Calculated properties

formula; symmetry; case; method; remark; log10 of the vacancies per host atom needed to trap half of the S (100 °C); log10 of the vacancies per host atom needed to trap half of the S (400 °C); log10 of the vacancies per host atom needed to trap half of the S (800 °C)
NTi; Fm-3m; S trapped at a vacancy of N; r2SCAN+rVV10 on rescaled r2SCAN geometries; "not checked against measurements; the small cell strains the interstitial, raising its energy"; -96.0; -52.9; -32.9
AlCo; Pm-3m; S trapped at a vacancy of Co; r²SCAN; "not checked against measurements; run without spin, though r2SCAN would give the crystal moments; the small cell strains the interstitial, raising its energy"; -49.7; -27.7; -17.5
RuSi; Pm-3m; S trapped at a vacancy of Si; r2SCAN+rVV10 on rescaled r2SCAN geometries; "not checked against measurements; the small cell strains the interstitial, raising its energy"; -61.4; -34.1; -21.4
CuAl2; I4/mcm; S trapped at a vacancy of Cu; PBEsol on rescaled r2SCAN geometries; not checked against measurements; -9.7; -6.1; -4.5